Within ωB97M-V//ωB97X-D3(BJ), the electron-induced ionization and fragmentation of an isolated Sc(SiH3)3 molecule into a rearranged Sc(SiH3)2⁺ ion and a neutral SiH3 fragment (2 outgoing electrons) (remark: not checked against measurements; unsure, as CCSD(T) disagrees) is found to have a 0 K thermochemical threshold energy of 8.27 eV.
the gas-phase dissociative electron attachment e⁻ + ZrCl3(OtBu) → ZrCl3⁻ + OtBu was studied in ωB97M-V//ωB97X-D3(BJ) (remark: not checked against measurements; a ground state's spin is unsure), where its 0 K thermochemical threshold energy equals 3.71 eV.
the dissociative attachment of a free electron to VH4 (gas phase, products VH3⁻ and H) was studied in B2GP-PLYP-D3(BJ)//ωB97X-D3(BJ) (remark: not checked against measurements), where its 0 K thermochemical threshold energy equals 0.19 eV.
Within PBE0-D3(BJ)//ωB97X-D3(BJ), the CF3⁺ + CF2⁻ channel in the electron-impact ion-pair dissociation of gas-phase C2F5 (parent molecule: pentafluoroethyl radical) (remark: not checked against measurements) is found to have a 0 K thermochemical threshold energy of 11.34 eV.
Within r2SCAN-D4//ωB97X-D3(BJ), the gas-phase DEA channel CF3NO + e⁻ → CF3⁻ + NO (parent molecule: trifluoronitrosomethane) (remark: not checked against measurements) is found to have a 0 K thermochemical threshold energy of -0.02 eV.
Within ωB97M-V//ωB97X-D3(BJ), the loss of H⁻ from TaH2F3 on gas-phase electron attachment to leave neutral TaHF3 (remark: not checked against measurements) is found to have a 0 K thermochemical threshold energy of 2.02 eV.
the electron-induced heterolytic cleavage GeHF3 → GeF3⁺ + H⁻ in the gas phase was studied in B2GP-PLYP-D3(BJ)//ωB97X-D3(BJ) (remark: not checked against measurements), where its 0 K thermochemical threshold energy equals 13.15 eV.
Within ωB97M-V//ωB97X-D3(BJ), the gas-phase DEA channel SiF(OSiH3) + e⁻ → SiF⁻ + SiH3O (remark: not checked against measurements) is found to have a 0 K thermochemical threshold energy of 4.97 eV.
Within B2GP-PLYP-D3(BJ)//ωB97X-D3(BJ), the gas-phase ion-pair formation e⁻ + AlMe2(CF3) → AlMe(CF3)⁺ (rearranged) + CH3⁻ + e⁻ (remark: not checked against measurements) is found to have a 0 K thermochemical threshold energy of 9.30 eV.
Within r2SCAN-D4//ωB97X-D3(BJ), the gas-phase dissociative ionization e⁻ + SiMe2I → SiMe2 + I⁺ + 2 e⁻ (remark: not checked against measurements) is found to have a 0 K thermochemical threshold energy of 13.06 eV.
Within CCSD(T)//ωB97X-D3(BJ), the gas-phase dissociative ionization e⁻ + ClOF → ClO⁺ + F + 2 e⁻ (remark: not checked against measurements) is found to have a 0 K thermochemical threshold energy of 12.34 eV.
Within r2SCAN-D4//ωB97X-D3(BJ), the gas-phase dissociative electron attachment e⁻ + TiEtCl2 → TiCl2 + C2H5⁻ (remark: not checked against measurements) is found to have a 0 K thermochemical threshold energy of 2.82 eV.